Computed values

La4Ni8AgAuSb6 (I-42m) by r2SCAN-L (remark: doubtful: it includes the strain energy of another functional's geometry) -> energy of mixing from La2Ni4AuSb3 and La2Ni4AgSb3 in the P-4m2 structure -0.567 meV/atom